Calculated properties

1. trigonal Ga₂Al₄P₃As₃ (No. 156): r2SCAN hole mass (harmonic mean over directions) 0.342 m_e, shear modulus (Hill average) 48.48 GPa, Young's modulus (Hill average) 121.4 GPa, elastic constant C11 152.7 GPa, elastic constant C12 53.44 GPa
2. orthorhombic TaCoNi₂ (No. 59): PBEsol computed band gap 0.0 eV